Relaxed structures from a DFT study of Ca on Al's site next to Ge on Al's site in Al2O3 (R-3c)

They can include metastable forms and reference structures, such as a clean host or a free molecule. Learned potentials proposed many of the starting structures, and made any amorphous part.

A periodic cell (Al74CaGeO114, charge +1, net moment 1 μB), relaxed in DD-r2SCAN (32.2% exact exchange):
190
Lattice="4.7188 10.8976 -4.2966 7.0782 -9.5354 -4.2966 -11.797 -1.3622 -4.2966" pbc="T T T"
O -0.728 -1.478 -11.803
O 1.633 0.113 -11.822
O -0.906 1.367 -11.828
Al -0.005 0 -10.988
Al 0.007 -2.723 -10.496
Al -2.354 1.369 -10.519
Al 2.356 1.36 -10.506
O -1.633 -5.341 -9.67
O -3.802 -4.076 -9.659
O 0.914 -4.088 -9.661
O -1.633 -2.833 -9.665
O 3.081 -2.836 -9.678
O 5.435 -1.253 -9.679
O -3.991 -1.242 -9.679
O 0.727 -1.244 -9.66
O -1.446 0.004 -9.677
O 3.268 -0.003 -9.674
O -3.988 1.275 -9.683
O 0.724 1.253 -9.671
O 5.429 1.251 -9.667
O -1.638 2.838 -9.677
O 3.082 2.83 -9.677
O -3.797 4.092 -9.665
O 0.918 4.071 -9.664
O -1.635 5.339 -9.662
Al 2.369 -1.374 -8.85
Al 4.72 2.739 -8.859
Al -4.727 -5.43 -8.82
Al -0.002 -5.447 -8.83
Al -2.356 -1.36 -8.838
Al 7.077 -1.363 -8.842
Al -0.013 2.716 -8.846
Al -4.704 2.751 -8.828
Al -2.369 6.793 -8.82
Al -4.723 -8.153 -8.359
Al -2.363 -4.089 -8.36
Al 2.352 -4.088 -8.356
Al -0.014 0.004 -8.367
Al 4.716 -0.018 -8.372
Al 9.441 0.003 -8.358
Al -4.67 0.067 -8.412
Al -2.347 4.09 -8.356
Al 2.372 4.094 -8.369
Al -4.749 8.16 -8.347
O -5.573 -1.344 -7.604
O -0.922 -9.54 -7.53
O -3.08 -8.283 -7.534
O -5.448 -6.692 -7.505
O -0.73 -6.716 -7.54
O -3.279 -5.439 -7.506
O 1.44 -5.45 -7.522
O -5.45 -4.18 -7.511
O -0.729 -4.203 -7.525
O 3.976 -4.189 -7.515
O -3.097 -2.609 -7.522
O 1.628 -2.607 -7.529
O 6.356 -2.608 -7.528
O -0.918 -1.362 -7.528
O 3.803 -1.383 -7.544
O 8.52 -1.34 -7.516
O -7.299 -0.197 -7.472
O -3.076 -0.103 -7.531
O 1.639 -0.091 -7.511
O 6.347 -0.111 -7.531
O -5.38 1.502 -7.515
O -0.729 1.481 -7.541
O 3.975 1.461 -7.52
O 8.718 1.478 -7.526
O -3.25 2.739 -7.515
O 1.467 2.712 -7.513
O 6.159 2.717 -7.541
O -5.437 3.979 -7.515
O -0.709 3.974 -7.528
O 4.014 3.981 -7.549
O 8.717 3.978 -7.524
O 1.638 5.549 -7.525
O -7.789 5.553 -7.513
O -3.084 5.559 -7.522
O -5.633 6.804 -7.501
O -0.925 6.808 -7.521
O -3.092 8.072 -7.544
Al -7.083 -6.811 -6.684
Al -2.36 -6.81 -6.692
Al 2.361 -6.807 -6.684
Al -0.013 -2.731 -6.686
Al 4.726 -2.733 -6.694
Al 9.449 -2.693 -6.687
Al -2.352 1.36 -6.683
Al 7.082 1.358 -6.717
Al -4.719 5.449 -6.68
Al 0.002 5.453 -6.683
Al 4.717 5.454 -6.69
Al -2.364 9.53 -6.687
Al -4.68 -2.777 -6.629
Al -6.967 1.427 -6.627
Ge 2.358 1.365 -6.598
Al 2.354 -9.529 -6.198
Al -4.721 -5.471 -6.199
Al 0 -5.448 -6.213
Al 4.702 -5.436 -6.204
Al -2.358 -1.36 -6.21
Al 2.355 -1.413 -6.22
Al 7.097 -1.367 -6.227
Al -4.67 2.743 -6.202
Al -0.033 2.74 -6.208
Al -9.478 2.766 -6.215
Al 4.757 2.759 -6.232
Al -2.36 6.804 -6.206
Al 2.358 6.807 -6.205
Al 7.071 6.787 -6.208
Al -7.084 -1.403 -6.089
O 3.14 0.059 -5.457
O -8.522 1.316 -5.462
O 3.083 -8.062 -5.367
O 0.915 -6.809 -5.386
O 5.625 -6.803 -5.372
O -1.638 -5.566 -5.382
O 3.076 -5.559 -5.37
O -8.717 -3.979 -5.377
O -4.001 -3.993 -5.36
O 0.716 -3.984 -5.377
O 5.434 -3.972 -5.362
O -6.153 -2.738 -5.369
O -1.46 -2.739 -5.389
O 3.272 -2.733 -5.364
O -4.002 -1.483 -5.375
O 0.711 -1.493 -5.392
O 5.464 -1.495 -5.391
O -8.747 -1.444 -5.422
O -1.641 0.11 -5.381
O 0.871 1.348 -5.439
O -3.796 1.363 -5.367
O 5.653 1.37 -5.413
O -6.328 2.616 -5.36
O -1.643 2.622 -5.368
O 3.113 2.669 -5.449
O -3.989 4.207 -5.366
O 0.71 4.213 -5.392
O 5.46 4.202 -5.374
O 3.279 5.447 -5.378
O -1.451 5.452 -5.374
O 0.715 6.708 -5.386
O 5.44 6.691 -5.368
O 3.069 8.273 -5.358
O 0.905 9.538 -5.373
O 7.784 -5.534 -5.323
O -6.325 0.099 -5.308
Al 4.765 -0.042 -4.638
Al 4.72 -8.172 -4.541
Al -2.358 -4.094 -4.533
Al 2.345 -4.099 -4.532
Al -9.457 0.01 -4.528
Al -4.691 0 -4.512
Al -0.008 -0.028 -4.536
Al -2.359 4.098 -4.524
Al 2.333 4.112 -4.546
Al 4.704 8.151 -4.52
Al 2.365 -6.814 -4.066
Al -0.019 -2.728 -4.059
Al 4.706 -2.734 -4.055
Al -2.352 1.365 -4.057
Al 4.719 5.438 -4.064
Al 0.005 5.458 -4.056
Al -4.718 -2.732 -4.028
Al -7.06 1.346 -4.034
Ca 2.448 1.357 -3.672
O 1.638 -5.36 -3.222
O -0.922 -4.095 -3.228
O 3.801 -4.089 -3.217
O -3.098 -2.852 -3.219
O 1.621 -2.89 -3.221
O -5.441 -1.259 -3.212
O -0.817 -1.298 -3.241
O 3.994 -1.23 -3.231
O 1.282 -0.259 -3.188
O -3.28 0.002 -3.221
O -5.437 1.253 -3.203
O -0.714 1.252 -3.236
O -3.085 2.836 -3.221
O 1.489 3.103 -3.196
O 3.818 4.041 -3.242
O -0.952 4.121 -3.215
O 1.654 5.436 -3.245
Al -2.391 -1.377 -2.385
Al 2.33 -1.443 -2.38
Al -0.052 2.758 -2.379
Al -0.025 -0.052 -1.911
O -1.646 -0.115 -1.072
O 0.735 1.471 -1.12
O 0.899 -1.397 -1.026

A periodic cell (Al74CaGeO114), relaxed in DD-r2SCAN (32.2% exact exchange):
190
Lattice="4.7188 10.8976 -4.2966 7.0782 -9.5354 -4.2966 -11.797 -1.3622 -4.2966" pbc="T T T"
O -0.728 -1.474 -11.805
O 1.636 0.114 -11.825
O -0.905 1.366 -11.829
Al -0.001 0.001 -10.99
Al 0.011 -2.722 -10.499
Al -2.36 1.363 -10.51
Al 2.359 1.362 -10.514
O -1.635 -5.33 -9.665
O -3.805 -4.071 -9.654
O 0.915 -4.087 -9.662
O -1.627 -2.83 -9.669
O 3.082 -2.837 -9.678
O -3.981 -1.248 -9.681
O 0.73 -1.244 -9.664
O 5.437 -1.249 -9.676
O -1.442 0.002 -9.676
O 3.269 0.001 -9.674
O -3.986 1.255 -9.671
O 0.725 1.254 -9.674
O 5.43 1.255 -9.664
O -1.639 2.836 -9.678
O 3.083 2.831 -9.674
O -3.802 4.082 -9.665
O 0.916 4.075 -9.664
O -1.638 5.337 -9.662
Al 2.371 -1.371 -8.85
Al -0.014 2.718 -8.85
Al 4.72 2.739 -8.85
Al 0 -5.451 -8.833
Al -4.73 -5.429 -8.815
Al -2.355 -1.363 -8.833
Al 7.076 -1.358 -8.833
Al -4.705 2.721 -8.824
Al -2.362 6.811 -8.833
Al -4.716 -8.156 -8.356
Al -2.356 -4.091 -8.357
Al 2.352 -4.086 -8.358
Al -4.707 -0.009 -8.35
Al -0.014 0.006 -8.369
Al 4.719 -0.015 -8.369
Al 9.439 0.006 -8.357
Al -2.356 4.092 -8.358
Al 2.371 4.094 -8.369
Al -4.736 8.167 -8.356
O -0.918 -9.537 -7.528
O -3.08 -8.286 -7.528
O -5.448 -6.702 -7.502
O -0.725 -6.711 -7.533
O 1.444 -5.45 -7.522
O -3.273 -5.444 -7.508
O -5.447 -4.208 -7.513
O -0.719 -4.204 -7.524
O 3.975 -4.186 -7.515
O -3.056 -2.622 -7.516
O 1.631 -2.606 -7.529
O 6.351 -2.603 -7.523
O -5.537 -1.429 -7.54
O -0.906 -1.358 -7.526
O 3.801 -1.381 -7.549
O 8.517 -1.335 -7.516
O -7.464 -0.123 -7.483
O -3.071 -0.113 -7.523
O 1.639 -0.09 -7.519
O 6.347 -0.105 -7.526
O -5.387 1.491 -7.512
O -0.738 1.484 -7.549
O 3.976 1.464 -7.519
O 8.718 1.48 -7.524
O -3.254 2.736 -7.515
O 1.462 2.712 -7.519
O 6.159 2.715 -7.529
O -5.438 3.977 -7.516
O -0.713 3.977 -7.529
O 4.013 3.982 -7.549
O 8.716 3.976 -7.522
O 1.636 5.549 -7.526
O -7.79 5.56 -7.513
O -3.084 5.56 -7.522
O -5.629 6.806 -7.502
O -0.922 6.81 -7.524
O -3.09 8.069 -7.533
Al -7.081 -6.812 -6.683
Al -2.358 -6.811 -6.693
Al 2.36 -6.809 -6.683
Al -4.686 -2.752 -6.684
Al -0.008 -2.73 -6.684
Al 4.722 -2.722 -6.686
Al 9.444 -2.682 -6.684
Al -7.015 1.389 -6.669
Al -2.36 1.357 -6.686
Al 7.086 1.358 -6.684
Al -4.717 5.446 -6.683
Al -0.002 5.458 -6.684
Al 4.714 5.451 -6.686
Al -2.361 9.534 -6.693
Ge 2.359 1.362 -6.597
Al 2.35 -9.527 -6.202
Al -4.722 -5.46 -6.202
Al 0.001 -5.449 -6.213
Al 4.699 -5.431 -6.205
Al -7.017 -1.354 -6.205
Al -2.358 -1.367 -6.208
Al 2.362 -1.405 -6.215
Al 7.08 -1.359 -6.208
Al -4.694 2.732 -6.205
Al -0.039 2.743 -6.215
Al 4.754 2.748 -6.215
Al -9.476 2.773 -6.205
Al -2.361 6.81 -6.213
Al 2.354 6.811 -6.208
Al 7.071 6.785 -6.205
O 3.136 0.064 -5.462
O 0.846 1.338 -5.462
O 3.095 2.684 -5.462
O 3.081 -8.062 -5.365
O 0.915 -6.81 -5.381
O 5.623 -6.803 -5.373
O -1.638 -5.564 -5.38
O 3.076 -5.56 -5.368
O -8.718 -3.988 -5.373
O -3.997 -3.988 -5.372
O 0.72 -3.987 -5.374
O 5.433 -3.97 -5.366
O -6.158 -2.731 -5.368
O -1.451 -2.74 -5.385
O 3.268 -2.737 -5.369
O -8.721 -1.458 -5.421
O -3.983 -1.481 -5.358
O 0.713 -1.497 -5.392
O 5.445 -1.478 -5.38
O -1.644 0.109 -5.38
O -8.534 1.35 -5.421
O -3.796 1.366 -5.366
O 5.657 1.366 -5.392
O -6.345 2.618 -5.373
O -1.646 2.624 -5.369
O -3.995 4.202 -5.368
O 0.706 4.217 -5.392
O 5.454 4.199 -5.369
O -1.454 5.456 -5.374
O 3.275 5.455 -5.38
O 0.711 6.712 -5.385
O 5.439 6.69 -5.366
O 3.068 8.276 -5.358
O 0.904 9.541 -5.372
O 7.779 -5.53 -5.318
O -6.32 0.115 -5.318
Al 4.719 -8.172 -4.536
Al -2.363 -4.09 -4.536
Al 2.349 -4.097 -4.527
Al -9.438 0 -4.545
Al -4.696 -0.001 -4.519
Al -0.021 -0.041 -4.538
Al 4.763 0.003 -4.538
Al -2.364 4.1 -4.527
Al 2.334 4.124 -4.538
Al 4.706 8.153 -4.519
Al 2.362 -6.818 -4.061
Al -4.725 -2.726 -4.06
Al -0.014 -2.731 -4.054
Al 4.711 -2.722 -4.059
Al -7.065 1.351 -4.059
Al -2.354 1.367 -4.059
Al 4.719 5.441 -4.059
Al 0.001 5.464 -4.054
Ca 2.359 1.362 -3.71
O 1.637 -5.362 -3.218
O -0.923 -4.096 -3.227
O 3.803 -4.091 -3.22
O -3.103 -2.854 -3.22
O 1.625 -2.891 -3.215
O -5.439 -1.255 -3.211
O -0.829 -1.302 -3.244
O 3.985 -1.242 -3.239
O 1.266 -0.286 -3.186
O -3.281 0.01 -3.217
O -5.44 1.257 -3.206
O -0.709 1.256 -3.239
O -3.086 2.837 -3.22
O 1.478 3.133 -3.186
O -0.958 4.125 -3.215
O 3.801 4.072 -3.239
O 1.646 5.455 -3.244
Al -2.401 -1.378 -2.387
Al 2.351 -1.431 -2.373
Al -0.056 2.765 -2.373
Al -0.024 -0.057 -1.909
O -1.646 -0.113 -1.072
O 0.738 1.47 -1.124
O 0.899 -1.396 -1.021

A periodic cell (Al74CaGeO114, charge +2, net moment 2 μB), relaxed in r2SCAN:
190
Lattice="4.7594 10.9914 -4.332 7.1392 -9.6175 -4.332 -11.8986 -1.3739 -4.332" pbc="T T T"
O -0.735 -1.496 -11.899
O 1.645 0.113 -11.923
O -0.909 1.377 -11.932
Al -0.005 -0.002 -11.08
Al 0.015 -2.742 -10.578
Al -2.376 1.38 -10.6
Al 2.379 1.371 -10.582
O -1.648 -5.384 -9.754
O -3.828 -4.123 -9.752
O 3.106 -2.862 -9.758
O -4.02 -1.267 -9.764
O 5.483 -1.267 -9.759
O -1.457 0.004 -9.758
O 3.298 -0.003 -9.751
O -4.023 1.277 -9.763
O 0.731 1.264 -9.752
O -1.652 2.862 -9.761
O 3.112 2.855 -9.755
O 0.919 -4.124 -9.742
O -1.643 -2.861 -9.738
O 0.735 -1.253 -9.74
O 5.478 1.26 -9.743
O -3.831 4.126 -9.747
O 0.929 4.109 -9.746
O -1.65 5.387 -9.743
Al -4.773 -5.472 -8.888
Al 0.013 -5.494 -8.897
Al -2.368 -1.37 -8.906
Al 2.391 -1.386 -8.924
Al 7.134 -1.369 -8.918
Al -0.014 2.742 -8.931
Al -4.743 2.769 -8.906
Al 4.765 2.764 -8.935
Al -2.389 6.857 -8.903
Al -4.711 0.059 -8.473
Al -4.762 -8.216 -8.402
Al -2.382 -4.121 -8.404
Al 2.369 -4.117 -8.423
Al -0.014 0.007 -8.435
Al 4.758 -0.018 -8.438
Al 9.527 -0.001 -8.429
Al -2.374 4.127 -8.428
Al 2.398 4.131 -8.44
Al -4.788 8.224 -8.416
O -5.578 -1.395 -7.694
O -0.927 -9.623 -7.589
O -3.103 -8.356 -7.596
O -0.738 -6.776 -7.612
O -5.494 -6.746 -7.564
O -3.303 -5.488 -7.571
O 1.453 -5.497 -7.585
O -5.492 -4.22 -7.579
O -0.732 -4.241 -7.587
O 4.009 -4.224 -7.578
O -3.114 -2.632 -7.582
O 1.644 -2.626 -7.59
O 6.403 -2.635 -7.597
O -0.924 -1.372 -7.589
O 3.833 -1.387 -7.602
O 8.598 -1.38 -7.581
O -3.098 -0.105 -7.594
O 1.647 -0.094 -7.568
O 6.409 -0.117 -7.593
O -5.429 1.507 -7.581
O -0.735 1.497 -7.604
O 4.019 1.476 -7.576
O 8.796 1.482 -7.585
O 1.477 2.744 -7.577
O 6.215 2.741 -7.601
O -3.282 2.761 -7.581
O -5.485 4.009 -7.576
O -0.718 4.009 -7.599
O 4.051 4.018 -7.609
O 8.794 4.008 -7.586
O -7.874 5.589 -7.575
O -3.111 5.609 -7.586
O 1.656 5.601 -7.592
O -5.688 6.857 -7.565
O -0.929 6.87 -7.585
O -3.118 8.14 -7.604
O -7.431 -0.178 -7.526
Al 7.144 1.37 -6.773
Al 0.003 5.498 -6.77
Al 4.765 5.507 -6.755
Al -7.146 -6.869 -6.741
Al -2.376 -6.869 -6.745
Al 2.381 -6.867 -6.739
Al -4.726 -2.789 -6.697
Al -0.009 -2.751 -6.743
Al 4.758 -2.75 -6.748
Al 9.543 -2.704 -6.703
Al -7.024 1.421 -6.698
Al -2.376 1.373 -6.744
Ge 2.379 1.377 -6.661
Al -4.759 5.494 -6.738
Al -2.38 9.612 -6.745
Al 0.004 -5.492 -6.257
Al 4.724 -5.469 -6.25
Al -2.376 -1.366 -6.254
Al 2.376 -1.419 -6.262
Al 7.145 -1.387 -6.276
Al -4.716 2.763 -6.254
Al -0.044 2.765 -6.273
Al 4.806 2.781 -6.282
Al 7.134 6.849 -6.257
Al -2.388 6.866 -6.265
Al 2.384 6.883 -6.274
Al 2.376 -9.611 -6.246
Al -4.762 -5.512 -6.245
Al -7.153 -1.404 -6.152
Al -9.496 2.753 -6.165
O -8.822 -1.463 -5.457
O 3.155 0.071 -5.481
O -8.599 1.309 -5.497
O 0.874 1.38 -5.472
O 3.14 2.706 -5.49
O 3.111 -8.131 -5.41
O 0.923 -6.868 -5.432
O 5.67 -6.849 -5.407
O -1.649 -5.613 -5.429
O 3.098 -5.605 -5.413
O 7.864 -5.576 -5.361
O -8.793 -4.012 -5.421
O -4.034 -4.022 -5.409
O 0.724 -4.014 -5.422
O 5.482 -4.004 -5.409
O -6.208 -2.751 -5.419
O -1.47 -2.757 -5.434
O 3.3 -2.754 -5.408
O -4.03 -1.492 -5.417
O 0.719 -1.501 -5.435
O 5.502 -1.503 -5.437
O -6.376 0.099 -5.359
O -1.651 0.117 -5.423
O -3.829 1.376 -5.413
O 5.703 1.381 -5.449
O -6.394 2.632 -5.412
O -1.661 2.648 -5.416
O -4.033 4.241 -5.412
O 0.714 4.246 -5.447
O 5.502 4.239 -5.412
O -1.473 5.492 -5.428
O 3.314 5.515 -5.435
O 0.725 6.761 -5.429
O 5.489 6.75 -5.41
O 3.098 8.35 -5.406
O 0.918 9.619 -5.414
Al 2.383 4.177 -4.658
Al 4.759 -8.243 -4.577
Al -2.376 -4.126 -4.583
Al 2.366 -4.129 -4.569
Al -9.536 -0.01 -4.551
Al -4.727 -0.001 -4.553
Al -0.006 -0.03 -4.578
Al 4.804 -0.031 -4.647
Al -2.402 4.123 -4.568
Al 4.745 8.223 -4.563
Al 2.387 -6.871 -4.096
Al 4.747 -2.755 -4.086
Al -4.758 -2.749 -4.068
Al -0.014 -2.748 -4.092
Al -7.109 1.351 -4.06
Al -2.372 1.379 -4.093
Al -0.068 5.502 -4.136
Al 4.772 5.488 -4.093
Ca 2.422 1.422 -3.713
O -0.928 -4.124 -3.26
O -0.815 -1.297 -3.269
O 4.038 -1.241 -3.254
O -0.707 1.285 -3.264
O 3.829 4.087 -3.259
O 1.627 5.46 -3.349
O 1.654 -5.403 -3.249
O 3.835 -4.123 -3.245
O -3.123 -2.872 -3.245
O 1.637 -2.908 -3.248
O -5.484 -1.267 -3.238
O 1.307 -0.243 -3.219
O -3.303 0.007 -3.248
O -5.479 1.263 -3.23
O -3.112 2.862 -3.246
O 1.483 3.257 -3.201
O -0.968 4.158 -3.244
Al -2.408 -1.38 -2.41
Al 2.357 -1.447 -2.404
Al -0.102 2.795 -2.364
Al -0.018 -0.053 -1.93
O 0.757 1.504 -1.157
O -1.653 -0.109 -1.084
O 0.907 -1.403 -1.037

A periodic cell (Al74CaGeO114, charge +1, net moment 1 μB), relaxed in r2SCAN:
190
Lattice="4.7594 10.9914 -4.332 7.1392 -9.6175 -4.332 -11.8986 -1.3739 -4.332" pbc="T T T"
O -0.734 -1.49 -11.901
O 1.648 0.114 -11.919
O -0.914 1.378 -11.925
Al -0.004 0 -11.081
Al 0.009 -2.747 -10.581
Al -2.375 1.38 -10.601
Al 2.377 1.372 -10.59
O 3.108 -2.862 -9.759
O -4.022 -1.259 -9.761
O 5.483 -1.263 -9.759
O -1.458 0.003 -9.756
O 3.297 -0.002 -9.753
O -4.022 1.279 -9.759
O 0.73 1.264 -9.75
O -1.653 2.862 -9.756
O 3.109 2.855 -9.755
O -1.647 -5.386 -9.749
O -3.835 -4.112 -9.738
O 0.922 -4.124 -9.741
O -1.646 -2.859 -9.745
O 0.733 -1.255 -9.74
O 5.476 1.262 -9.746
O -3.831 4.125 -9.745
O 0.926 4.108 -9.744
O -1.65 5.385 -9.742
Al -4.769 -5.478 -8.894
Al -0.001 -5.496 -8.905
Al -2.37 -1.374 -8.909
Al 2.39 -1.387 -8.926
Al 7.138 -1.374 -8.917
Al -0.014 2.741 -8.923
Al -4.745 2.77 -8.902
Al 4.762 2.763 -8.933
Al -2.388 6.856 -8.898
Al -4.712 0.057 -8.467
Al -4.764 -8.224 -8.425
Al -2.382 -4.129 -8.428
Al 2.372 -4.124 -8.423
Al -0.014 0.005 -8.435
Al 4.758 -0.02 -8.439
Al 9.523 0.003 -8.425
Al -2.37 4.127 -8.424
Al 2.394 4.131 -8.436
Al -4.789 8.23 -8.413
O -5.584 -1.394 -7.683
O -0.929 -9.622 -7.591
O -3.106 -8.355 -7.594
O -5.495 -6.751 -7.566
O -0.735 -6.773 -7.601
O -3.306 -5.488 -7.569
O 1.453 -5.498 -7.584
O -5.497 -4.223 -7.575
O -0.733 -4.24 -7.587
O 4.011 -4.226 -7.577
O -3.112 -2.634 -7.583
O 1.643 -2.63 -7.59
O 6.41 -2.63 -7.59
O -0.923 -1.374 -7.589
O 3.835 -1.395 -7.609
O 8.593 -1.351 -7.578
O -3.098 -0.105 -7.592
O 1.65 -0.098 -7.573
O 6.402 -0.112 -7.592
O -5.43 1.509 -7.575
O -0.736 1.495 -7.604
O 4.019 1.475 -7.581
O 8.792 1.489 -7.585
O 1.475 2.742 -7.575
O 6.214 2.741 -7.6
O -3.28 2.761 -7.577
O -5.484 4.011 -7.577
O -0.717 4.009 -7.59
O 4.049 4.016 -7.611
O 8.792 4.011 -7.585
O -7.856 5.602 -7.576
O -3.11 5.608 -7.585
O 1.652 5.598 -7.589
O -5.681 6.862 -7.563
O -0.932 6.869 -7.586
O -3.118 8.141 -7.605
O -7.408 -0.175 -7.525
Al 4.765 -2.755 -6.751
Al 7.143 1.37 -6.77
Al -7.143 -6.87 -6.74
Al -2.38 -6.869 -6.749
Al 2.382 -6.866 -6.741
Al -4.724 -2.791 -6.7
Al -0.011 -2.755 -6.742
Al 9.53 -2.715 -6.744
Al -7.04 1.437 -6.69
Al -2.372 1.372 -6.74
Ge 2.381 1.376 -6.655
Al -4.759 5.495 -6.738
Al 0.001 5.502 -6.742
Al 4.757 5.501 -6.748
Al -2.383 9.613 -6.745
Al 0 -5.495 -6.262
Al 4.743 -5.482 -6.254
Al -2.378 -1.37 -6.256
Al 2.377 -1.424 -6.267
Al 7.153 -1.383 -6.276
Al -9.561 2.79 -6.263
Al -4.715 2.764 -6.251
Al -0.035 2.767 -6.259
Al 4.799 2.781 -6.279
Al 7.132 6.845 -6.257
Al -2.381 6.863 -6.258
Al 2.378 6.867 -6.256
Al 2.374 -9.611 -6.247
Al -4.762 -5.515 -6.249
Al -7.144 -1.403 -6.153
O -8.821 -1.459 -5.463
O 3.169 0.056 -5.497
O -8.598 1.334 -5.495
O 0.871 1.36 -5.482
O 3.141 2.696 -5.491
O 3.109 -8.131 -5.41
O 0.923 -6.868 -5.43
O 5.674 -6.862 -5.417
O -1.652 -5.613 -5.426
O 3.103 -5.608 -5.414
O 7.85 -5.582 -5.366
O -8.792 -4.014 -5.421
O -4.036 -4.023 -5.409
O 0.723 -4.018 -5.421
O 5.481 -4.006 -5.408
O -6.209 -2.754 -5.417
O -1.471 -2.762 -5.433
O 3.3 -2.757 -5.408
O -4.032 -1.494 -5.417
O 0.718 -1.507 -5.435
O 5.505 -1.507 -5.437
O -6.378 0.1 -5.355
O -1.654 0.111 -5.424
O -3.828 1.375 -5.411
O 5.704 1.381 -5.448
O -6.386 2.637 -5.407
O -1.657 2.645 -5.413
O -4.025 4.242 -5.411
O 5.506 4.237 -5.417
O 0.716 4.251 -5.436
O -1.463 5.5 -5.419
O 3.306 5.496 -5.423
O 5.487 6.748 -5.412
O 0.721 6.767 -5.43
O 3.095 8.345 -5.402
O 0.913 9.621 -5.417
Al 4.813 -0.036 -4.652
Al 4.761 -8.242 -4.58
Al -2.38 -4.128 -4.574
Al 2.367 -4.134 -4.571
Al -9.538 0.008 -4.567
Al -4.731 0 -4.552
Al -0.011 -0.033 -4.572
Al -2.38 4.134 -4.564
Al 2.353 4.15 -4.583
Al 4.744 8.221 -4.56
Al 2.385 -6.873 -4.097
Al -4.759 -2.753 -4.067
Al -0.017 -2.754 -4.089
Al 4.748 -2.757 -4.088
Al -7.12 1.357 -4.067
Al -2.372 1.378 -4.088
Al 0.003 5.506 -4.088
Al 4.76 5.487 -4.096
Ca 2.45 1.368 -3.72
O -0.93 -4.13 -3.255
O -0.824 -1.31 -3.268
O 4.033 -1.239 -3.257
O -0.719 1.263 -3.263
O 3.847 4.085 -3.267
O 1.666 5.484 -3.271
O 1.652 -5.405 -3.248
O 3.834 -4.124 -3.244
O -3.125 -2.876 -3.246
O 1.637 -2.913 -3.247
O -5.487 -1.269 -3.239
O 1.291 -0.261 -3.212
O -3.308 0.004 -3.247
O -5.483 1.264 -3.231
O -3.111 2.861 -3.247
O 1.503 3.131 -3.221
O -0.96 4.156 -3.242
Al 2.353 -1.452 -2.399
Al -2.413 -1.389 -2.407
Al -0.052 2.781 -2.4
Al -0.024 -0.052 -1.922
O -1.66 -0.116 -1.08
O 0.74 1.483 -1.128
O 0.907 -1.408 -1.034
